Calculated properties

Crystal, Case, Method, Remark, Initial-state Ga 1s binding-energy shift (relative to its element's mean in the defect-free film) [eV], Initial-state Ga 1s binding-energy shift (relative to the same atom without the defect) [eV]
amorphous oxide of Ga and Zn in the atomic ratio 1:2, "Ga atom (bonded to 4 O; 3.52 Å from the defect) at an O vacancy (charge 0; the missing O was bonded to 1 Ga and 3 Zn; nearest metals Zn at 1.7 Å, Zn at 1.8 Å, Zn at 1.9 Å, Ga at 3.0 Å and Zn at 3.2 Å)", r²SCAN, not checked against measurements; a learned potential made the glass; includes a lasting rearrangement of the glass; with the core hole its sign may differ, -0.01, -0.08
amorphous Ga-Zn oxide (Ga:Zn = 1:1), "Ga atom (bonded to 4 O; 3.91 Å from the defect) at interstitial H (charge -1; as H on metal; nearest metals Zn at 1.6 Å, Ga at 1.8 Å, Zn at 2.4 Å, Ga at 3.0 Å and Zn at 3.1 Å)", r²SCAN, "not checked against measurements; a learned potential made the glass; usually not the lowest form at this charge; without the cell's charged background, about 0.2 eV higher per unit of positive charge; with the core hole its sign may differ", -0.53, -0.06
amorphous oxide of In and Ga in the atomic ratio 1:5, "Ga atom (bonded to 5 O; to 4 O without the defect; 3.91 Å from the defect) at interstitial H (charge -1; as a hydroxyl; nearest metals Ga at 2.5 Å, In at 2.7 Å, Ga at 2.7 Å, Ga at 2.9 Å and Ga at 2.9 Å)", r²SCAN, "not checked against measurements; a learned potential made the glass; metals trap two of the electrons, and in HSE06 such forms are almost never as stable as charge +1; without the cell's charged background, about 0.2 eV higher per unit of positive charge; with the core hole its sign may differ", 0.26, 0.11
amorphous oxide of Ga and Zn in the atomic ratio 5:1, "Ga atom (bonded to 5 O; 3.21 Å from the defect) at an O vacancy (charge +2; the missing O was bonded to 2 Ga and 1 Zn; nearest metals Zn at 2.1 Å, Ga at 2.4 Å, Ga at 2.6 Å, Ga at 2.9 Å and Ga at 3.2 Å)", r²SCAN, "not checked against measurements; a learned potential made the glass; without the cell's charged background, about 0.2 eV higher per unit of positive charge; with the core hole its sign may differ", -0.26, 0.04
a-InGaZnO4, "Ga atom (bonded to 4 O; 2.80 Å from the defect) at an O vacancy holding one H (charge -1; as H on metal; the missing O was bonded to 1 In, 2 Ga and 1 Zn; nearest metals Ga at 1.5 Å, Zn at 1.7 Å, In at 2.4 Å, Ga at 2.5 Å and Ga at 2.9 Å)", r²SCAN, "not checked against measurements; a learned potential made the glass; it may ionize in a larger cell; metals trap two of the electrons, and in HSE06 such forms are almost never as stable as charge +1; without the cell's charged background, about 0.2 eV higher per unit of positive charge; with the core hole its sign may differ", 0.03, 0.08
amorphous In-Ga-Zn oxide (In:Ga:Zn = 3:2:1), "Ga atom (bonded to 4 O; 3.56 Å from the defect) at an O vacancy holding two H (charge 0; as two H on metals; the missing O was bonded to 2 In and 2 Ga; nearest metals Ga at 1.6 Å, Ga at 1.9 Å, In at 2.9 Å, In at 3.4 Å and In at 3.5 Å)", r²SCAN, not checked against measurements; a learned potential made the glass; includes a lasting rearrangement of the glass; with the core hole its sign may differ, 0.47, 0.25
amorphous oxide with a metal composition of In:Ga:Zn = 1:4:1, "Ga atom (bonded to 4 O; 3.98 Å from the defect) at an O vacancy (charge 0; the missing O was bonded to 2 Ga and 1 Zn; nearest metals Ga at 1.5 Å, Ga at 1.6 Å, Zn at 2.2 Å, Zn at 3.6 Å and Zn at 3.6 Å)", r²SCAN, not checked against measurements; a learned potential made the glass; with the core hole its sign may differ, -0.08, 0.20
amorphous oxide with a metal composition of In:Ga:Zn = 2:3:1, "Ga atom (bonded to 5 O; 3.98 Å from the defect) at an O vacancy (charge +2; the missing O was bonded to 1 In, 1 Ga and 1 Zn; nearest metals Zn at 2.3 Å, In at 2.4 Å, Ga at 2.6 Å, In at 3.0 Å and In at 3.2 Å)", r²SCAN, "not checked against measurements; a learned potential made the glass; includes a lasting rearrangement of the glass; without the cell's charged background, about 0.2 eV higher per unit of positive charge; with the core hole its sign may differ", 0.60, 0.20
amorphous In-Ga oxide (In:Ga = 1:1), "Ga atom (with a share of the trapped electrons; neighbours O at 1.90, 1.90 and 2.00 Å; nearest metal Ga at 2.55 Å; 1.46 Å from the defect) at an O vacancy (charge 0; the missing O was bonded to 1 In and 2 Ga; nearest metals Ga at 1.5 Å, Ga at 1.7 Å, In at 2.3 Å, In at 3.5 Å and In at 3.6 Å)", r²SCAN, not checked against measurements; a learned potential made the glass; with the core hole its sign may differ, -0.15, 0.00
amorphous oxide of In and Ga in the atomic ratio 2:1, "Ga atom (bonded to 5 O; 2.91 Å from the defect) at an O vacancy holding one H (charge -1; as H on metal; the missing O was bonded to 2 In and 2 Ga; nearest metals In at 1.6 Å, In at 2.0 Å, Ga at 2.2 Å, Ga at 3.0 Å and Ga at 3.3 Å)", r²SCAN, "not checked against measurements; a learned potential made the glass; it may ionize in a larger cell; metals trap two of the electrons, and in HSE06 such forms are almost never as stable as charge +1; includes a lasting rearrangement of the glass; without the cell's charged background, about 0.2 eV higher per unit of positive charge; with the core hole its sign may differ", -0.22, -0.31
amorphous oxide of In and Ga in the atomic ratio 1:2, "Ga atom (bonded to 5 O; 3.86 Å from the defect) at an O vacancy (charge 0; the missing O was bonded to 3 Ga; nearest metals Ga at 1.5 Å, In at 2.2 Å, Ga at 2.8 Å, Ga at 2.9 Å and Ga at 3.4 Å)", r²SCAN, not checked against measurements; a learned potential made the glass; with the core hole its sign may differ, -0.09, 0.04
amorphous oxide of Ga and Zn in the atomic ratio 2:1, "Ga atom (with a share of the trapped electrons; neighbours O at 1.83, 1.89 and 1.90 Å; nearest metal Ga at 2.47 Å; 1.27 Å from the defect) at an O vacancy with one H 3.5 Å away (charge -1; as H on metal; the missing O was bonded to 2 Ga and 1 Zn; the metals nearest to the vacant site are Ga at 1.3 Å, Ga at 1.8 Å, Zn at 2.1 Å, Ga at 3.2 Å and Ga at 3.5 Å)", r²SCAN, "not checked against measurements; a learned potential made the glass; metals trap two of the electrons; without the cell's charged background, about 0.2 eV higher per unit of positive charge; with the core hole its sign may differ", -0.51, -0.20